Q: What does r2SCAN give for MgAs2O6 [P-31m]?
A: The energy of formation is -1.77 eV/atom.

Task: estimate the r2SCAN result for TaMoNi6 [Pmm2, orthorhombic].
Answer: energy of formation -0.20 eV/atom

Q: What does r²SCAN+rVV10 give for Bi2O2S [Pnnm]?
A: The energy of formation is -1.11 eV/atom.

Q: What does r2SCAN give for ordered Ag2Te2.5S0.5 [Pmmn, orthorhombic]?
A: The energy of formation is 0.02 eV/atom.

Q: What does HSE06 give for orthorhombic neodymium gallium oxide?
A: The energy of formation is -2.76 eV/atom.

Task: estimate the r2SCAN result for langbeinite-type Cs2Ca2Be3F12.
Answer: energy of formation -3.69 eV/atom

Task: estimate the r2SCAN result for HoNiO3 [Pnma].
Answer: energy of formation -2.57 eV/atom

Task: estimate the r2SCAN result for ZrRu3C [Pm-3m].
Answer: energy of formation -0.37 eV/atom

Q: What does r²SCAN+rVV10 give for Sc5Se8 [C2/m, monoclinic]?
A: The energy of formation is -1.82 eV/atom.

Task: estimate the r²SCAN+rVV10 result for CdClF [P4/nmm, tetragonal].
Answer: energy of formation -1.92 eV/atom

Q: What does r²SCAN+rVV10 give for HgZn2Se3 [Imm2, orthorhombic]?
A: The energy of formation is -0.62 eV/atom.

Task: estimate the r²SCAN+rVV10 result for Cs2LiTaTe4 [Fddd, orthorhombic].
Answer: energy of formation -0.98 eV/atom

Q: What does r2SCAN give for Sr2GeS4 [Ama2, orthorhombic]?
A: The energy of formation is -1.64 eV/atom.

Q: What does HSE06 give for marcasite-type ruthenium diphosphide?
A: The energy of formation is -0.83 eV/atom.

Q: What does r2SCAN give for Al8Si [I4/mmm, tetragonal]?
A: The energy of formation is 0.06 eV/atom.

Task: estimate the HSE06 result for TlTeI3 [P2_1/c, monoclinic].
Answer: energy of formation -0.34 eV/atom

Task: estimate the r2SCAN result for LaSnO [P4/nmm].
Answer: energy of formation -2.33 eV/atom

Q: What does r2SCAN give for LaAgTe2 [P3m1]?
A: The energy of formation is -1.19 eV/atom.

Task: estimate the r2SCAN result for FeCo7 [Im-3m].
Answer: energy of formation -0.05 eV/atom

Q: What does r2SCAN give for MnFeGa [P3m1, trigonal]?
A: The energy of formation is -0.15 eV/atom.

Task: estimate the r2SCAN result for SrCa2Mg [Cmcm, orthorhombic].
Answer: energy of formation -0.01 eV/atom

Q: What does r²SCANh give for Ca5Ge3O11 [P-1, triclinic]?
A: The energy of formation is -2.73 eV/atom.

Q: What does r²SCAN+rVV10 give for orthorhombic SiP [Cmc21]?
A: The energy of formation is -0.17 eV/atom.
When it is measured, the formation enthalpy is -61.9 kJ/mol (298 K).

Task: estimate the PBEsol result for Zr3S [Cmcm, orthorhombic].
Answer: energy of formation -0.92 eV/atom